{"compound": "Al3GaAs4 (1.65 µm, 1e15 cm⁻³ doping)", "method": "golden-rule ionisation rates on PBE orbitals with energies matched to HSE06", "electrons' ionisation threshold [eV]": 3.50}
{"compound": "1.4 µm of Al2GaInP4, doped to 3e16 cm⁻³", "method": "golden-rule ionisation rates on PBE orbitals with energies matched to HSE06", "electrons' ionisation threshold [eV]": 3.58}
{"compound": "Al2Ga2As3Sb (1.12 µm, 1e15 cm⁻³ doping)", "method": "golden-rule ionisation rates on PBE orbitals with energies matched to HSE06", "electrons' ionisation threshold [eV]": 2.95}
{"compound": "In4AsP3 (0.8 µm, 1e15 cm⁻³ doping)", "method": "golden-rule ionisation rates on PBE orbitals with energies matched to HSE06", "electrons' ionisation threshold [eV]": 3.53}
{"compound": "1 µm of AlGaAs2, doped to 1e15 cm⁻³", "method": "golden-rule ionisation rates on PBE orbitals with energies matched to HSE06", "electrons' ionisation threshold [eV]": 3.28}